First-principles data

(10-2)-oriented B1 N1 Ti3 surface [No. 11]; r²SCAN; work function: 3.7 eV
Ca2Sc8N9 [R-3m], (0001) surface; r²SCAN; work function: 4.0 eV